First-principles data

DFT (r2SCAN) predicts that hexagonal Bi2InZr6 [P-62m] has a volume-normalized absorption cross section of a small nanosphere in water (400–700 nm) of 15 μm²/μm³ and a volume-normalized absorption cross section of a small nanosphere in water (700–1350 nm) of 4.0 μm²/μm³. DFT (r2SCAN) predicts that Mg3Ga7 [C2/m] has a reflectance at 450 nm of 87 %, a reflectance at 550 nm of 86 %, a reflectance at 633 nm of 86 % and a reflectance at 650 nm of 87 %.